First-principles data

[DD-RSH-CAM] zircon-type hafnium(IV) silicate, substitutional lanthanum on the hafnium site (remark: may be too shallow; less sure for a partly filled d or f shell; a charge may not be stable; this method missed its lab check): (1+/0) level relative to the valence band maximum = 1.31 eV, (1+/0) level's depth below the conduction band minimum = 7.55 eV, (0/1-) level relative to the valence band maximum = 1.41 eV, (0/1-) level's depth below the conduction band minimum = 7.46 eV
[harmonic transition-state theory on rev-vdW-DF2] surface reaction CH2CHCHCH_ads → CH2CHCCH_ads + H_ads on single-crystal Ru(10-15) (remark: this method missed its lab check on barriers): log10 kf(200 °C) in s⁻¹ = 9.8, log10 kf(300 °C) in s⁻¹ = 10.3, log10 kf(400 °C) in s⁻¹ = 10.8, log₁₀(k_−1/s⁻¹), reverse step, per site with θ = 1 for each reacting adsorbate, T = 300 °C = 5.6
[ωB97M-V without VV10//ωB97X-D3(BJ)] gaseous CoHF, name: fluorohydridocobalt: μ = 1.38 D
[r²SCAN] a-In–Ga–Zn–O with cation ratio In:Ga:Zn = 5:1:6, In atom (bonded to 5 O; 2.78 Å from the defect) at interstitial H (charge +1; as a hydroxyl; nearest metals Zn at 2.2 Å, Zn at 2.3 Å, Zn at 2.4 Å, In at 2.8 Å and In at 2.9 Å) (remark: not checked against measurements; a learned potential made the glass; without the cell's charged background, about 0.2 eV higher per unit of positive charge; with the core hole its sign may differ): initial-state indium 1s core-electron binding energy minus its mean value in the film without defects = 0.32 eV, initial-state In 1s core-level shift (CLS) from the same atom's binding energy in the pristine structure = 0.10 eV
[scalar-relativistic CCSD(T)] pair of neutral Mg and Bi atoms in vacuum, lowest electronic state found, relative to the separated-atom limit (remark: not checked against measurements): interaction energy at a separation of 0.35 Å = 4108.3 eV, interaction energy at a separation of 0.4 Å = 2882.6 eV, interaction energy at a separation of 0.45 Å = 2067.3 eV, interaction energy at a separation of 0.5 Å = 1509.3 eV, interaction energy at a separation of 0.6 Å = 852.2 eV, interaction energy at a separation of 0.7 Å = 516.2 eV
[PBEsol + transition-state theory with r²SCAN vibrations] the Al adatom on Al/Cu-terminated C2/m CuAl(100), ideal cut, lowest-energy termination, cell with β = 125° (remark: the same calculation in r2SCAN missed its lab check on pure metals' adatoms; this ideal face wouldn't be stable in equilibrium): log10 D_defect (cm²/s) at 300 °C, ∥ [0-10] = -5.2, log10 [δ_sD_s (cm³/s)] along [0-10], 100 °C, stoichiometric compound = -18.6, log10 [δ_sD_s (cm³/s)] along [0-10], 300 °C, stoichiometric compound = -15.4, log10 [δ_sD_s (cm³/s)] along [0-10], 400 °C, stoichiometric compound = -14.6
[harmonic transition-state theory on r²SCAN+rVV10//rev-vdW-DF2] the reaction cyclo[CH(SiCl)CHCHCHCH]* → (Cp)* + SiCl* on Si-terminated Mo3Si(110) (remark: the same calculation in rev-vdW-DF2 missed its lab check on barriers; the barrier may be far too high, as the path may not begin at the reactant's lowest pose): log10 kf(200 °C) in s⁻¹ = 4.8, log10 kf(300 °C) in s⁻¹ = 6.4, log10 kf(400 °C) in s⁻¹ = 7.6, log₁₀(k_−1/s⁻¹), reverse step, per site with θ = 1 for each reacting adsorbate, T = 300 °C = 6.1
[HSE06 on r²SCAN+rVV10 geometries] tetragonal ZrO2 in P42/nmc with non-compensating O vacancies at 3.12% of the O sites, epitaxially constrained to the polar phase's +2% biaxially strained (111) plane, in its own most stable orientation, Zr32O62 cell (remark: not checked against measurements): calculated band gap (counting any defect levels) = 1.91 eV
[scalar-relativistic CCSD(T)] pair of neutral Kr and Rb atoms in vacuum, lowest electronic state found, relative to the separated-atom limit (remark: not checked against measurements): interaction energy at a separation of 2.2 Å = 4.420 eV, interaction energy at a separation of 2.4 Å = 2.311 eV, interaction energy at a separation of 2.6 Å = 1.197 eV, interaction energy at a separation of 2.8 Å = 0.621 eV, interaction energy at a separation of 3 Å = 0.327 eV, interaction energy at a separation of 3.25 Å = 0.155 eV
[optB88-vdW//rev-vdW-DF2] the reaction CHOH* → CH* + OH* on Si-terminated C54-TiSi2(111) (remark: not checked against measurements): energy change of the surface reaction, each species adsorbed on its own = -1.58 eV
[DD-r²SCAN] bixbyite diindium trioxide, substitutional nitrogen on the oxygen site, ground-state configuration in each charge state (remark: the supercell may bias an open shell's anisotropy; not checked against measurements): lower bound over defect orientations of the formation energy change per unit tensile biaxial strain in the (001) plane, charge +2, Fermi level at VBM = -122 meV/%, (dE_f/dε_∥)_max over orientations, (001) biaxial strain, tension positive, q = +2, EF = E_VBM = -7 meV/%, strain sensitivity of the defect formation energy under [110] uniaxial tensile stress, signed minimum over orientations (q = +2, Fermi level at VBM) = -47 meV/%, maximum strain derivative of the defect formation energy over orientations, uniaxial tension along [110], charge state +2, Fermi level at the VBM = 37 meV/%
[r²SCAN with HSE06 band edges] ScAl7N8 (space group Cm), interstitial Si, an ordered alloy (remark: a lower state may be missing; the guest may have taken a host atom's site; an unsure finite-size correction): zero-phonon line (ZPL) for hole capture at q = +2 = 2.69 eV, E_rel (h⁺ capture at q = +2) = 1.88 eV
[r²SCAN] AlSb (space group F-43m), antiphase boundary on (110), after sliding sideways from the ideal structure, under 2% compressive biaxial strain in the plane, repeated every 31 Å (remark: not checked against measurements): calculated bandgap narrowing = 0.166 eV, ΔE_VBM (E_VBM minus that of the perfect crystal) = 0.100 eV, CBM shift relative to the perfect crystal = -0.065 eV
[HSE06 (partly with r²SCAN force constants) + T-matrix and Boltzmann transport] gallium mononitride, substitutional yttrium on the gallium site, defect charge q = 0, n_def = 1 × 10^20 cm^-3, orientation-averaged (remark: the same calculation in r2SCAN missed its lab check; from a small supercell, whose images affect the defect strongly): phonon thermal conductivity degradation (T = 300 K) = 47 %, thermal resistivity increment ΔW (300 K) = 3.8 m K/kW
[r²SCAN] aluminium nitride (space group F-43m), Al-site Fe at the (111) ISF, in the q = 0 charge state: local magnetic moment on Fe in the site adjacent to the fault plane = 3.88 μB, μ(Fe) far from the fault = 3.85 μB
[scalar-relativistic Hartree-Fock] pair of neutral Br and In atoms in vacuum, CM-frame energies, classical scattering off the repulsive wall of the lowest electronic state found (remark: not checked against measurements): σm at 100 eV = 4.90 Å², σm at 300 eV = 3.09 Å², σm at 1000 eV = 1.74 Å², σm at 3000 eV = 0.902 Å²
[r²SCAN] monoclinic P21/c ZrO2 with 12.5% cation-site La doping and 3.12% of O sites vacant for charge compensation, fully relaxed, single Zr28La4O62 SQS (remark: not checked against measurements): shortest pseudocubic lattice parameter = 5.230 angstrom, intermediate pseudocubic lattice constant = 5.277 angstrom, longest pseudocubic lattice constant = 5.385 angstrom
[RPBE//rev-vdW-DF2] dissociation of adsorbed AlClF into adsorbed AlF and Cl on the Al/Rh-terminated RhAl(110) surface: reaction barrier measured from the adsorbed reactant = 0.34 eV
[rev-vdW-DF2//r²SCAN+rVV10] α-cristobalite SiO2(101) with 2.4 -OSi(CH3)3 nm⁻² and 2.4 OH nm⁻², etch step (*O)Si(CH3)3 + HI(g) → (*O)SiI(CH3)2 + CH4(g) (HI replacing CH3), 1.63 nm² supercell (remark: r2SCAN+rVV10 missed its lab check on barriers): intrinsic barrier from the adsorbed state = 1.32 eV, ΔETS (relative to the separated reactants) = 1.16 eV, ETS − E_products(ads) = 2.31 eV, overall barrier including desorption (largest rise from any state to a later one) = 1.32 eV
[r²SCAN+rVV10] monoclinic P21/c ZrO2 with 3.12% cation-site Mg doping and 1.56% of O sites vacant for charge compensation, coherent with the (001) plane of the polar phase at -1% biaxial strain, in its own most stable orientation, one SQS supercell (Zr31MgO63): density = 5.823 g/cm3, effective frequency of the polar lattice vibrations = 360 1/cm
[optB88-vdW//rev-vdW-DF2] Ni(CH3C(CH2)CH3)(tmeda)Cl adsorbed on Al/Ni-terminated NiAl(110), tmeda: tetramethylethylenediamine (remark: the same calculation in rev-vdW-DF2 missed its lab check): energy of formation from Ni(s), CH4(g), NH3(g), HCl(g) and H2(g) = 7.04 eV
[r²SCAN] Σ9 (111)/(-1-15)[1-10] asymmetric tilt grain boundary in bcc Nb (remark: this method missed its lab check): grain boundary formation energy = 1.306 J/m^2, areal excess volume = 0.18 angstrom
[PBEsol ΔSCF on r²SCAN+rVV10 geometries] hydroxylated monoclinic HfO2(-111), with 2.3 terminal OH and 2.3 bridging OH per nm², surface Hf atom (bonded to 6 O, and to O of the adsorbate; 1.9 Å below the adsorbate-free surface's top heavy atom) beside reacted SOCl2 (split into ClOS (on Hf and O) and Cl (on Hf)), coverage 0.76 per nm² (remark: its lab check passed, but had no case like this; its calibration, in a metal, may not carry over; other products may be lower; less sure for a transition metal in a compound): Hf 4f7/2 XPS binding energy referred to the vacuum level of the surface before adsorption and calibrated to a single measured peak = 21.12 eV
[TASK on r²SCAN geometries] SnO2 (P42/mnm) with Sb on 2.08% of the Sn sites (5.7×10²⁰ cm⁻³), periodic array of neutral dopants, at the undoped r2SCAN lattice, no spin-orbit coupling (remark: not checked against measurements): electron Fermi energy (EF − Ec) from the unperturbed host band structure at the same carrier concentration = 0.827 eV, DOS at the Fermi level in the rigid-band approximation (undoped host, same electron density) = 1.2e+21 per eV per cm³